Calculated properties

1. Al diffusion along the Cu Σ5(001) twist GB (fcc): RPBE (remark: the same calculation in r2SCAN missed its lab check; may depend on the cell's width) E_m of the Al–vacancy complex on Cu sites, ∥ [-130] 0.30 eV, diffusion barrier of the Al interstitial or interstitialcy along [310] 0.38 eV, diffusion barrier of the Al interstitial or interstitialcy along [-130] 0.38 eV